Simulation summary

crystal	symmetry	case	functional	remark	result
HgCPN	P2$_{1}$/m, no. 11	-	HSE06	-	calculated band-gap energy 3.2 eV
ordered MgS$_{0.2}$Te$_{0.8}$	I-4m2, no. 119	-	PBEsol	-	average electron effective mass 0.20 m_e
La$_{2}$AlSi$_{2}$	Immm, no. 71	cell parameters taken from La$_{2}$InSi$_{2}$	r2SCAN+D3(BJ)	-	calculated band-gap energy 0.0 eV
InGa$_{2}$AlSb$_{4}$	I-4, no. 82	-	r2SCAN	-	average volume per atom 30 Å³ per atom
HfRuN	P4/nmm, no. 129	-	PBEsol	-	wavenumber of the lowest-lying optical phonon at the Brillouin zone centre (negative if imaginary) 118.7 cm^-1
HfMo$_{2}$SiC$_{4}$	P3m1, no. 156	-	r2SCAN	-	wavenumber of the lowest-lying optical phonon at the Brillouin zone centre (negative if imaginary) 72.36 cm^-1
Ta$_{7}$Pt	I4/mmm, no. 139	uniaxial strain ∥ [100]: -1.5%	r2SCAN	without LO-TO splitting	highest Γ-point phonon frequency 193 cm^-1
Cu$_{2}$Au$_{7}$	P-31m, no. 162	-	HSE06	-	D(E) averaged from about 0.4 eV below to about 0.4 eV above E$_{F}$ 0.219 states/eV per atom; arithmetic mean of the Voigt and Reuss shear moduli 18.99 GPa; polycrystalline Young's modulus (Hill) 54.54 GPa; elastic stiffness coefficient c$_{11}$ 170.1 GPa; elastic stiffness coefficient c$_{12}$ 136.1 GPa; elastic stiffness coefficient c$_{13}$ 115.4 GPa
Cd$_{4}$SSe$_{2}$Te	R3m, no. 160	-1% equibiaxial strain in (10-10)	PBEsol	without LO-TO splitting	highest Γ-point phonon frequency 275 cm^-1
HfVGe	P4/nmm, no. 129	-	PBEsol	-	electron-phonon resistivity at 300 K 16 μΩ·cm
Cu$_{2}$InGaTe$_{4}$	I-42m, no. 121	-	N12	-	arithmetic mean of the Voigt and Reuss shear moduli 22.95 GPa; polycrystalline Young's modulus (Hill) 59.51 GPa; elastic stiffness coefficient c$_{11}$ 68.49 GPa; elastic stiffness coefficient c$_{12}$ 39.08 GPa; elastic stiffness coefficient c$_{13}$ 38.95 GPa; elastic stiffness coefficient c$_{33}$ 68.02 GPa
rocksalt RaSe	Fm-3m, no. 225	-	r2SCAN+rVV10	-	calculated band-gap energy 2.5 eV
Au$_{3}$Cu$_{2}$Sn	R32, no. 155	-	r2SCAN	-	formation enthalpy 0.0 eV/atom
Nb2ZnGa5	Cmmm	-	PBEsol	-	mass density 8.109 g/cm3; mean nearest-neighbour distance 2.653 Å; cell parameter a 5.325 Å; b lattice parameter 8.657 Å; unit cell dimension c 5.329 Å; ⟨d⟩ from the Nb site to its 12 NNs 2.800 Å
Zn$_{2}$CdSe$_{3}$	I2$_{1}$2$_{1}$2$_{1}$, no. 24	-	HSE06	-	formation enthalpy -0.7 eV/atom
Cd3Ga3Bi3SeS2	Cm	-	r2SCAN+rVV10+SOC	-	average volume per atom 29 Å³ per atom